{"compound": "decomposition of RuCl4* to RuCl3* + Cl* on Ru/Si-terminated RuSi(110) in the CsCl structure type, preloaded with 14.4 Si/nm²", "system": "cell cross-section 0.97 nm^2", "method": "rev-vdW-DF2", "remark": "this method puts whole depositions too far uphill; the surface itself rearranges; the layer rearranges into a higher form than its reference, and a lower one may exist; an adsorbed state may be short-lived", "reaction energy (each species adsorbed separately) [eV]": -1.62}
{"compound": "zincblende gallium arsenide", "space_group": "F-43m", "system": "Ta_Ga, net spin moment: 1 μB for charge +1, 2 μB for charge 0", "method": "HISS", "remark": "such values missed their lab check", "vertical emission energy if radiative (electron capture at charge +1) [eV]": 0.98, "vertical photoionization energy (electron release from charge 0) [eV]": 1.20, "vertical emission energy if radiative (hole capture at charge 0) [eV]": 0.52, "vertical photoionization energy (hole release from charge +1) [eV]": 0.73}
{"compound": "3C-SiC", "space_group": "F-43m", "system": "Cu on Si's site, 3C polytype, charge -1, spin 1, about C3v symmetry, nucleus: Cu with 4 C at 1.99 to 2.02 Å, part of the defect and with the most spin", "method": "r2SCAN on HSE06 geometries", "remark": "transition-metal guests' couplings missed their lab check; much of the isotropic part may be the PAW potential's error; the orbital term is left out, and may be large", "isotropic ⁶³Cu hyperfine coupling a [MHz]": -122}
{"compound": "alpha-Al2O3", "space_group": "R-3c", "system": "F on O's site next to interstitial H, net spin 1 μB at charge +1 and 0 μB at charge 0", "method": "HISS", "remark": "one charge is never the lowest (negative U); one vibration describes it poorly; such values missed their lab check", "Huang Rhys factor (charge +1, from the geometry of charge 0)": 69, "effective phonon energy (charge +1, along the +1/0 configuration coordinate) [meV]": 44, "Huang Rhys factor (charge 0, from the geometry of charge +1)": 51, "effective phonon energy (charge 0, along the +1/0 configuration coordinate) [meV]": 53, "emission width at 0 K (electron capture at charge +1) [eV]": 0.66, "emission width at 0 K (hole capture at charge 0) [eV]": 0.79}